Calculated properties

[DFT (r2SCAN)] Cu3Ag2Ta (P4mm, #99), under an applied pressure of 4 GPa: volume = 14.1 Å³ per atom
[r²SCAN-L] MgRbSbI6 (P312, #149): calculated band gap = 2.60 eV